Simulation summary

NaRhH3 (Pm-3m) by PBEsol => phonon contribution to the resistivity at T = 300 K along the best-conducting axis 1.50 μΩ-cm, electrical resistivity anisotropy ratio (max/min) 1.00, phonon-limited electrical resistivity at 77 K from the Ziman formula 0.08 μΩ-cm, relative temperature coefficient of the electron-phonon resistivity, d(ln ρ)/dT, at 300 K 0.717 % per K, electron momentum relaxation time at 300 K (Drude model) 81.9 fs, unscreened plasma energy ħω_p calculated with the PBEsol functional 6.30 eV
cubic ThS (Fm3̄m) by PBEsol => phonon contribution to the resistivity at T = 300 K along the best-conducting axis 6.95 μΩ-cm, electrical resistivity anisotropy ratio (max/min) 1.00, phonon-limited electrical resistivity at 77 K from the Ziman formula 1.29 μΩ-cm, relative temperature coefficient of the electron-phonon resistivity, d(ln ρ)/dT, at 300 K 0.36 % per K, electron momentum relaxation time at 300 K (Drude model) 19.4 fs, unscreened plasma energy ħω_p calculated with the PBEsol functional 6.03 eV
tetragonal MoGeSi (P4/nmm) by PBEsol => phonon contribution to the resistivity at T = 300 K along the best-conducting axis 11.46 μΩ-cm, electrical resistivity anisotropy ratio (max/min) 1.47, phonon-limited electrical resistivity at 77 K from the Ziman formula 1.44 μΩ-cm, relative temperature coefficient of the electron-phonon resistivity, d(ln ρ)/dT, at 300 K 0.40 % per K, electron momentum relaxation time at 300 K (Drude model) 50.1 fs, unscreened plasma energy ħω_p calculated with the PBEsol functional 2.59 eV
rhombohedral CaTaN₂ (R3̄m) by PBEsol => phonon contribution to the resistivity at T = 300 K along the best-conducting axis 34.20 μΩ-cm, electrical resistivity anisotropy ratio (max/min) 1.74, phonon-limited electrical resistivity at 77 K from the Ziman formula 5.57 μΩ-cm, relative temperature coefficient of the electron-phonon resistivity, d(ln ρ)/dT, at 300 K 0.41 % per K, electron momentum relaxation time at 300 K (Drude model) 4.1 fs, unscreened plasma energy ħω_p calculated with the PBEsol functional 5.45 eV
orthorhombic Ta₂WCN₂ (Amm2) by r2SCAN => phonon contribution to the resistivity at T = 300 K along the best-conducting axis 13.42 μΩ-cm, electrical resistivity anisotropy ratio (max/min) 1.19, r2SCAN electron-phonon resistivity at 77 K in the Ziman approximation 1.74 μΩ-cm, r2SCAN relative temperature coefficient of the electron-phonon resistivity, d(ln ρ)/dT, at 300 K 0.418 % per K, r2SCAN Drude scattering time τ at 300 K 28.4 fs, r2SCAN plasma frequency 3.44 eV
tetragonal Pt₂Be (I4/mmm) by PBEsol => phonon contribution to the resistivity at T = 300 K along the best-conducting axis 3.86 μΩ-cm, electrical resistivity anisotropy ratio (max/min) 2.19, phonon-limited electrical resistivity at 77 K from the Ziman formula 0.81 μΩ-cm, relative temperature coefficient of the electron-phonon resistivity, d(ln ρ)/dT, at 300 K 0.366 % per K, electron momentum relaxation time at 300 K (Drude model) 18.0 fs, unscreened plasma energy ħω_p calculated with the PBEsol functional 7.61 eV
LiPt (P-6m2) by PBEsol => phonon contribution to the resistivity at T = 300 K along the best-conducting axis 3.39 μΩ-cm, electrical resistivity anisotropy ratio (max/min) 3.40, phonon-limited electrical resistivity at 77 K from the Ziman formula 0.72 μΩ-cm, relative temperature coefficient of the electron-phonon resistivity, d(ln ρ)/dT, at 300 K 0.36 % per K, electron momentum relaxation time at 300 K (Drude model) 23.5 fs, unscreened plasma energy ħω_p calculated with the PBEsol functional 6.85 eV
Ir2FeAl (Fm-3m) by PBEsol => phonon contribution to the resistivity at T = 300 K along the best-conducting axis 7.71 μΩ-cm, mean spin polarization of the phonon-limited electrical conductivity 92 %, magnitude of the mean phonon-limited current spin polarization 92 %, highest spin polarisation of the phonon-limited conductivity along any direction 92 %